Computed values

formula & case & functional & remark & result \\
\hline
acid hydrolysis of the Si–Si bond in the silicon cluster model Si(OH)$_3$-SiH$_3$ by H$_3$O⁺ in aqueous solution & 3 additional explicit H₂O, etchant at 1 mol L⁻¹, associative reaction path & B3LYP-D4/C-PCM & this method missed its lab check; probably too high, as the hydronium must stay beside the bond & Gibbs energy rise at 25 °C (between the two points that set ωB97M-V's barrier) 152.1 kJ/mol \\
reaction IrF* → Ir* + F* on Ir(111) precovered with 3.9 CO per nm² & 1.03 nm² surface supercell & harmonic transition-state theory on rev-vdW-DF2 & this method missed its lab check on clean surfaces' barriers & log10 of the forward rate constant in s⁻¹ (200 °C) -1.9; log10 of the forward rate constant in s⁻¹ (300 °C) 0.8; log10 of the forward rate constant in s⁻¹ (400 °C) 2.6 \\
CH$_3$CH$_2$OH···Si(O)(OSiH$_3$)$_3$ reactant complex on the gas-phase pathway to CH$_3$CHOH + Si(OH)(OSiH$_3$)$_3$ & doublet; second reactant: a molecular model of a non-bridging oxygen, which is an Si-O radical; surface modeled: silica & ωB97M-V//ωB97X-D3(BJ) & not checked against measurements & enthalpy at 298 K relative to the separated reactants -37.7 kJ/mol \\
the transition state for diffusion of O into the Si-terminated Mo3Si(110) surface & the most weakly bound atom of an adsorbed layer of 4.4 O atoms/nm² (3 per cell), with the others left on the surface, between its most stable site up to 2.15 Å deep and that 2.15 to 4.3 Å deep & rev-vdW-DF2 & - & largest displacement of a host atom (in the cell, from all its O atoms together) 0.47 Å; strain energy of the host lattice (in the cell, from all its O atoms together) 1.79 eV \\
bare Co(0001) surface & surface Co atom (bonded to 9 Co, and to C of the adsorbate; 0.1 Å above the adsorbate-free surface's top heavy atom; one of 3 alike) beside reacted AlMe2Cl (split into CH3Al (on Co), CH3 (on Co) and Cl (on Co)), at a coverage of 1.19/nm² & r²SCAN ΔSCF on r²SCAN+rVV10 geometries & its lab check passed, but had no case like this; other products may be lower; about the mean of a spin-split line & core-level Co 2p3/2 binding-energy shift (relative to the substrate's own line) -0.04 eV; initial-state part of the Co 2p3/2 shift (relative to the substrate's own line) -0.07 eV; final-state (screening) part of the Co 2p3/2 shift (relative to the substrate's own line) 0.03 eV \\
zinc–selenium neutral-atom pair in isolation & lowest-energy electronic solution found, vs. two non-interacting atoms & scalar-relativistic ωB97M-V & not checked against measurements & interaction energy (2 Å apart) -0.757 eV; interaction energy (2.2 Å apart) -0.979 eV \\
amorphous InGaZnO4 (cooled at 270 K/ps) & O atom (bonded to 1 In, 1 Ga and 1 Zn; 2.62 Å from the defect) at an O vacancy (charge 0; the missing O was bonded to 2 In, 1 Ga and 1 Zn; nearest metals Ga at 1.6 Å, In at 1.9 Å, Zn at 2.0 Å, In at 2.3 Å and In at 3.6 Å) & HSE06 on r²SCAN geometries & such values missed their lab check; a learned potential made the glass & quadrupole coupling C_Q of ¹⁷O 4.95 MHz \\
pristine Cu(111) & MoCl5 adsorbed on a full inhibitor layer of butylphosphonic acid (bound by BuPO3H2 → PC4H10O3* + ½ H2; 5.4 per nm²), supercell area 1.48 nm², p$_{gas}$ = 10 Pa & transition-state theory on optB88-vdW//r²SCAN+rVV10 & not checked against measurements; the adsorbed precursor is ionized, so this holds only at about one per cell; with estimated vibrations & log10 of the equilibrium fractional coverage by the intact molecule, ignoring reactions (400 °C) -6.6 \\
gaseous ZnI2 & name: zinc diiodide & PBE0-D3(BJ)//ωB97X-D3(BJ) & - & vertical ionization energy 9.37 eV \\
interstitial F at the WSi$_2$(110)/TaN(0001) coincidence interface (tetragonal WSi$_2$, Ta-terminated WC-type TaN) & 0.71 nm² of interface per solute atom, surface cell ratio 4:9, relative rotation 0.2°, residual TaN strain 3.1% / 2.3% & r²SCAN & not checked against measurements; an idealized interface, with no sites tried inside the TaN; the host has moments that may be an artifact; the conductor would break within itself first & free-surface segregation energy from an interstitial site in bulk WSi2 (negative if bound) (solute on the TaN fracture surface) -8.22 eV \\
V_O defect in the interface region of a-HfO$_2$ on a-InGaZnO$_4$ & 1.9 Å into the amorphous HfO2 from interface 1, total charge +2, reaction: H in the O vacancy + H on a nearby anion → the vacancy + H2 & HISS + transition-state theory with a kT/h prefactor & one path at one site in one model; the reactants have a lower arrangement; not checked against measurements & log10 of the zero-point-corrected forward rate per second (at 125 °C) 7.1; log10 of the zero-point-corrected forward rate per second (at 400 °C) 9.7 \\
gas-phase reaction GeCl(OH)3 → Ge(OH)3 + Cl & - & a collision-limit estimate on ωB97M(2)//PBE0-D3(BJ) & not checked against measurements & log10 of an upper bound on the high-pressure rate constant in s⁻¹ (200 °C) -27.5; log10 of an upper bound on the high-pressure rate constant in s⁻¹ (300 °C) -19.7; log10 of an upper bound on the high-pressure rate constant in s⁻¹ (400 °C) -14.2 \\